DFT results

compound, symmetry, system, functional, remark, result
PdPtCl4, -, 2D slab, GGA-PBEsol, -, E_f -0.5 eV atom⁻¹
CuO, P42/mmc, "(101) surface, 7.6 Å film", r²SCAN, -, DOS near E_F (about ±0.2 eV) 0.679 states/eV per atom
tetragonal ordered WGe0.5Si1.5, P4mm, "(110) face, 4.6 Å film", MACE-MPA-0 (machine-learned potential), -, E_surf 1.7 J/m2
GaTe, -, "neutral tellurium-on-gallium antisite (Te_{Ga}) in a sheet, under +2.4% of biaxial strain in its plane, 36-atom cell", GGA-PBE, -, net spin magnetic moment per cell 1 μB; maximum local spin moment 0.169 μB
TlBiSeTe, R3m, "(11-20) surface, 8.7 Å film", HSE06@PBE, -, theoretical energy band gap 1.3 eV
monoclinic ordered Ta0.5Nb0.5Al3, C2/m, "(010) face, 9.6 Å film", r²SCAN, -, DOS near E_F (about ±0.2 eV) 0.402 states/eV per atom
tetragonal HfSnSi2O8, I-4m2, -, GGA-PBE, -, unit cell dimension a 6.608 Å; c 6.055 Å; volumetric mass density 6.046 g/cm3; mean NN distance 1.724 Å; Hf–neighbour distance averaged over the 8 closest atoms 2.190 Å
L12 Pt3Zn, -, "(111) face, 6.7 Å film", r2SCAN+rVV10, -, work function φ 5.3 eV
tetragonal In5P3Bi2, I-4m2, "silicon substitutional on indium (Si_{In}) (site 3 of 3), 10% Si", GGA-PBEsol, -, DOS near E_F (about ±0.4 eV) 0.142 states/eV per atom
NaCl-type GdS, -, "neutral sulfur self-interstitial (S_{i}), 32-atom cell, Gd-rich", r²SCAN, not the ground state, formation enthalpy 5.8 eV
trigonal GaAlNAs, P3m1, "(11-20) face, 7.2 Å film", DFT-LDA, doubtful: it includes the strain energy of another functional's geometry, E_surf 0.3 J/m2
SnSi2Ge3, P3m1, "(11-20) surface, 4.1 Å film, hydrogen-capped", r²SCAN, -, surface energy referenced to the bulk and molecular H2 0.219 J/m2
tetragonal ordered Hf0.5Ti0.5O2, I-4m2, "(100) face, 5.9 Å film", HSE, -, valence band maximum below the vacuum level 7.7 eV
CrSi2-type TaGe2, -, "(0001) face, 4.5 Å film", r²SCAN, -, DOS near E_F (about ±0.2 eV) 0.574 states/eV per atom
trigonal CsRbSnF6, P3m1, "(11-20) face, 12.4 Å film", GGA-PBE, -, conduction band minimum below the vacuum level 2.8 eV
tetragonal Ti3CN2, I4/mmm, "(001) face, 19.1 Å film", DFT-LDA, -, work function φ 3.4 eV